DFT results

Crystal  Space group  measured  Functional  Result
ε-Tm$_2$S$_3$  -  -  r2SCAN  bulk modulus B$_0$ 82 GPa
Co$_2$Sb$_2$O$_5$  No. 2  -  r²SCAN+U+rVV10  net magnetic moment μ 0.00 Bohr magnetons per atom
chalcopyrite InLiS$_2$  No. 122  InLiS2 (Pna21): band gap = 3.59 eV (298 K)  HSE06  calculated VBM–CBM gap 3.31 eV
ZnRu$_2$O$_5$ (zinc ruthenium oxide)  No. 9  -  r2SCAN  highest magnetic moment on any atom 0.96 μ_B; magnetization 0.00 T